DFT results

Within DFT (r2SCAN), platinum replacing titanium in Ti2AlC [No. 194] is found to have a QTAIM atomic charge q(Pt) of -1.47 e, a magnetic moment on the Pt atom of 0 μ_B, a relaxation volume of -4.8 Å^3, a shortest platinum-carbon distance of 2.26 angstrom and a shortest platinum-aluminum distance of 2.70 angstrom.

A surface Pt atom (bonded to 9 Pt, and to Cl of the adsorbate; 0.1 Å above the adsorbate-free surface's top heavy atom) beside intact adsorbed SiMe3Cl on pristine Pt(111) (coverage 0.94 × 10¹⁴ cm⁻²) was studied in r²SCAN on r²SCAN+rVV10 geometries (remark: at best metastable, as a reacted form is lower), where its Pt Bader charge (ground state) equals 0.03 e and its Bader charge on Pt in the core-hole state, including the charge of the hole equals 0.07 e.

Vacancy-mediated migration of platinum in ScAl [No. 221] (on the Al sublattice, in a pair with one Al vacancy) was studied in DFT (r2SCAN), where its platinum Bader net charge in the minimum-energy state equals -2.63 e, its Pt magnetic moment in the lowest-energy configuration equals 0 μ_B, its defect-induced volume change upon relaxation, lowest-energy state equals -7.6 Å^3, its shortest Pt-Sc distance in the lowest-energy state equals 2.81 angstrom and its shortest Pt-Al distance in the lowest-energy state equals 3.21 angstrom.

Within DFT (r2SCAN), an added Pt atom in a-SiN:H (H content 20 at.%) (total cell charge +1, mean over cells of the lowest-energy site) (remark: the glass is a bond-switching model) is found to have an electrons lost by Pt according to Bader charge analysis of -0.59 e and a total magnetization of 1 μ_B.